Calculated properties

formula & space group & theory & computed bandgap energy [eV] \\
\hline
tetragonal Ag2Br7Cs3 & I4/mmm, no. 139 & HSE06 hybrid DFT & 0.0 \\
orthorhombic Br2Cl2Ta & Immm, no. 71 & HSE06 hybrid DFT & 2.1 \\
TlAcSe2 & R-3m & HSE06 hybrid DFT & 2.4 \\
Cs2Ce2CdS6 & C2/m & HSE06 hybrid DFT & 2.3 \\
C7H15BF3N3O3S & P-1 & HSE06 hybrid DFT & 6.2 \\
tetragonal AsCsK2S4 & I-42m, no. 121 & r2SCAN+rVV10 & 2.5 \\
hexagonal Mg5Zn4 & P6_3/mcm, no. 193 & r2SCAN meta-GGA & 0.0 \\
cubic AlCoFeMn & F-43m, no. 216 & r2SCAN meta-GGA & 0.0 \\
tetragonal Cl4Cs2I2Ta & I4/mmm, no. 139 & HSE06 hybrid DFT & 1.0 \\
orthorhombic S2ZnZr6 & Pnnm, no. 58 & r2SCAN meta-GGA & 0.0 \\
SrCaS6 & C2 & r2SCAN meta-GGA & 1.3 \\
monoclinic As2MnNaO7 & C2, no. 5 & r2SCAN+U & 1.0 \\